Computed values

PuO2(OH)2·H2O (P1) by r2SCAN+rVV10 (remark: the magnetic order is undecided) => net magnetic moment μ 0.20 μ_B/atom
Eu2HClF2 (P-3m1, trigonal) by r2SCAN (remark: the magnetic order is undecided) => net magnetic moment μ 2.33 μ_B/atom
CaCrO4 (I4_1/a, tetragonal) by r2SCAN => net magnetic moment μ 0.00 μ_B/atom
Eu2Bi2S5 (P-3m1, trigonal) by r2SCAN+D3 => net magnetic moment μ 1.55 μ_B/atom
HfSeS (R3m, rhombohedral) by r2SCAN => net magnetic moment μ 0.00 μ_B/atom
Na4MnO2Te2 (P42/mmc) by r2SCAN => net magnetic moment μ 0.00 μ_B/atom
B2 CsBr by r2SCAN0 => net magnetic moment μ 0.00 μ_B/atom
BaMoO3 (P4/mmm) by r2SCAN+U => net magnetic moment μ 0.00 μ_B/atom
ordered Mg1.5Cd1.5B2O6 (R3, rhombohedral) by r2SCANh => net magnetic moment μ 0.00 μ_B/atom
Au2In2Bi (P6_3/mmc, hexagonal) by r2SCAN => net magnetic moment μ 0.00 μ_B/atom
GeIrSe3 (R-3, rhombohedral) by vdW-DF3-opt2 => net magnetic moment μ 0.00 μ_B/atom
Ga2P3O9F3 (P1, triclinic) by PBE => net magnetic moment μ 0.00 μ_B/atom
Cr2V5O8 (C2/m, monoclinic) by r2SCAN+U => net magnetic moment μ 0.20 μ_B/atom
PrTaO4 (C2/c) by PBE (remark: 4f moments left out) => net magnetic moment μ 0.00 μ_B/atom
TlCrSe2 (R3m, rhombohedral) by HSE06 => net magnetic moment μ 0.00 μ_B/atom
CsKSn2O3 (R-3m) by PBE => net magnetic moment μ 0.00 μ_B/atom
Li6CuSi2 (P3m1) by PBE => net magnetic moment μ 0.00 μ_B/atom
LiH2(BH4) (Fdd2, orthorhombic) by HSE06 => net magnetic moment μ 0.00 μ_B/atom
Na3Y(CO3)3 (Ama2, orthorhombic) by HSE06 => net magnetic moment μ 0.00 μ_B/atom
(C3H7N2S3)(SCN) (P1) by r2SCAN+D4 => net magnetic moment μ 0.00 μ_B/atom
spinel Cu2GeO4 by r2SCAN => net magnetic moment μ 0.00 μ_B/atom
LuNi2Bi (Fm-3m, cubic) by r2SCAN => net magnetic moment μ 0.00 μ_B/atom
NiMo2O7 (R-3, rhombohedral) by r2SCAN (remark: the magnetic order is undecided) => net magnetic moment μ 0.20 μ_B/atom
TaRhPt2 (Cmcm, orthorhombic) by r2SCAN => net magnetic moment μ 0.00 μ_B/atom